| Crystal | Space group | System | Functional | Remark | Result |
|---|---|---|---|---|---|
| Si(111) slab with Cl surface coverage of 1.3 atoms per square nanometre, built from the bare (2×2) surface with adatoms and rest atoms | - | reaction 1/2 Cl2(g) → Cl(surface), 1.53 nm² surface cell | r2SCAN+rVV10 | this method missed its lab check on metals | mean ΔE_rxn from zero up to this coverage -2.78 eV |
| β-Si3N4(0001) with 6.0 NH2 and 6.0 NH per nm² | - | band of the Si-N stretch of NH2 bonded to Si (one mode per cell) at the reacting site after the step N-H* + N-HfCl3* → (N)2HfCl2* + HCl (earlier: HfCl4 binds at N-H and loses Cl as HCl), 1.5 nm² cell | DFT-PBEsol | not checked against measurements; another conformer than in r2SCAN+rVV10; the product may have lower forms | surface-normal component of the infrared intensity per cell 54 km/mol |
| rutile germanium(IV) oxide | P42/mnm, tetragonal | N substitutional on O (N_O), total spin moment of 0 μB in the +5 charge state and 1 μB in the +4 charge state, with a metastable structure in the +4 charge state | HISS | it has rearranged away from the named sites; the same atoms are lower as another defect; an unsure charge correction; such values missed their lab check | Franck-Condon photoionization energy for electron release from charge +4 3.47 eV; vertical luminescence energy for valence-band hole capture, initial defect charge +4 1.57 eV |
| amorphous In-Zn oxide (In:Zn = 2:1) | - | O atom (bonded to 4 In and 1 Zn; 3.18 Å from the defect) at an O vacancy with one H 2.8 Å away (charge -1; as H on metal; the missing O was bonded to 3 In; the metals nearest to the vacant site are In at 1.4 Å, Zn at 2.0 Å, Zn at 2.4 Å, In at 2.5 Å and Zn at 3.2 Å) | DFT-r2SCAN | such values missed their lab check; a learned potential made the glass; the structure isn't a minimum in HSE06; it may ionize in a larger cell; metals trap two of the electrons, and in HSE06 such forms are almost never as stable as charge +1 | oxygen-17 quadrupolar coupling C_Q -1.62 MHz; EFG asymmetry parameter η 0.49 |
| pristine Ag(111) | - | ordered monolayer of the phosphonic acid C12H27O3P (R-PO(OH)2 → RPO3* + H2, R = dodecyl), 4.63 molecules/nm², 1 per cell | rev-vdW-DF2 | this kind of calculation missed its lab check | SAM thickness (uncoated surface's top atom to molecules' top atom, H atoms excluded) 14.9 angstrom |
| ordered Hf0.5Zr0.5O2 | Pc, monoclinic | Ti–La complex (Ti_Hf–La_Zr), atomically ordered alloy, global-minimum geometry for each charge state q | DFT-r2SCAN | the supercell may bias an open shell's anisotropy; not checked against measurements | formation energy shift per percent of tensile biaxial (001) strain, q = -2, at EF = EV -206 meV/%; formation energy change per unit tensile strain under [100] uniaxial stress, q = -2, EF at the valence band maximum -21 meV/% |
| indium gallium zinc oxide | P2/m, monoclinic | H–N complex (H_i–N_O), ordered cation arrangement, at the O site with 2 Ga and 2 Zn nearest neighbours, mean distance 2.03 Å, net magnetization 1 μB in charge state +1 and 0 μB in charge state 0, metastable structure in charge state 0 | HISS | one charge is never the lowest (negative U); the pair isn't bound at some charges; such values missed their lab check | reorganisation energy λ for q = +1, starting at the q = 0 equilibrium geometry 1.31 eV; Huang-Rhys parameter for charge state +1, from the relaxed geometry of charge state 0 48; effective mode energy in charge state +1, one-dimensional +1/0 configuration coordinate 24 meV; reorganisation energy λ for q = 0, starting at the q = +1 equilibrium geometry 1.51 eV; Huang-Rhys parameter for charge state 0, from the relaxed geometry of charge state +1 47; effective mode energy in charge state 0, one-dimensional +1/0 configuration coordinate 29 meV |
| the reaction SiH4* → SiH3* + H* on Si-terminated TaSi2(10-12) precovered with 9.2 Cl per nm² | - | 1.53 nm² cell | harmonic transition-state theory on r2SCAN+rVV10//rev-vdW-DF2 | the same calculation in rev-vdW-DF2 missed its lab check on clean surfaces' barriers; the layer has a lower arrangement that the search missed; the surface itself rearranges; the layer rearranges into a higher form than its reference, and a lower one may exist; may include a further rebuilding of the surface; the layer is metastable | log₁₀ of the reaction probability per gas-surface collision at 300 °C, without blocking by the layer -10.1 |
| bare Ru(0001) surface | - | one impact of a neutral 50 eV Ar atom, normal incidence, impact parameters 1.49 Å and 1.54 Å to two topmost Ru atoms, T = 0 K, at maximum force on the projectile | PBEsol on r2SCAN geometries | not checked against measurements; one trajectory, not a mean | relative potential energy (reference: substrate at rest, projectile far from the surface) 20.11 eV |
| polar Pca2₁ phase of Hf0.5Zr0.5O2 with 6.25 cat.% Y and 6.25 cat.% P | - | σ = 0, Hf14Zr14Y2P2O64 SQS (one configuration), monodomain, direction 1 = longest axis, direction 3 = +P defined from the fluorite structure | r2SCAN+rVV10 | not checked against measurements | stiffness matrix element C11 302 GPa; stiffness matrix element C22 325 GPa; stiffness matrix element C33 332 GPa; stiffness matrix element C23 131 GPa; stiffness matrix element C13 112 GPa; stiffness matrix element C12 123 GPa |
| amorphous Ga-Zn oxide (Ga:Zn = 5:1) | - | O atom (bonded to 3 Ga at 1.85 to 1.87 Å), defect-free, quenched sample 6 | HSE06 on r2SCAN geometries | such values missed their lab check; a learned potential made the glass | oxygen-17 quadrupolar coupling C_Q 4.85 MHz |
| Ni2Al3 | P-3m1, trigonal | vacancy-mediated migration of Ti, Al-site substitutional–vacancy pair, vacancy also on the Al site | PBEsol on r2SCAN geometries | not checked against measurements; an upper bound; activation energies built on it missed their lab check | barrier to migration parallel to the (001) plane 0.72 eV; upper bound on the 3D migration barrier 1.06 eV; peak energy of the highest impurity–vacancy exchange step, measured from the most strongly bound impurity–vacancy pair 0.61 eV |